DFT results

DFT (PBEsol) gives intragranular diffusion of Mg in bulk Al (remark: the same calculation in r2SCAN missed its lab check) a migration energy of the Mg–vacancy pair on Al sites of 0.58 eV. harmonic transition-state theory on optB88-vdW//rev-vdW-DF2 predicts that the decomposition of surface-bound SiHCl3 to surface-bound SiHCl2 and Cl on Si-terminated NbSi2(10-12) bearing an Cl precoverage of 9.1 per nm² (surface cell area 1.53 nm²) (remark: the same calculation in rev-vdW-DF2 missed its lab check on clean surfaces' barriers; the surface itself rearranges; the layer rearranges into a lower form than its reference; an adsorbed state may be short-lived; the layer has a lower arrangement that the search missed; counts from the reactant's rearranged layer; the top may be too high, as its layer is in a higher form than the reactant's; the search may have missed a lower arrangement of the layer; may include a further rebuilding of the surface) has a log10(kf/s⁻¹) at 200 °C of -12.1, a log10(kf/s⁻¹) at 300 °C of -8.0 and a log10(kf/s⁻¹) at 400 °C of -5.1.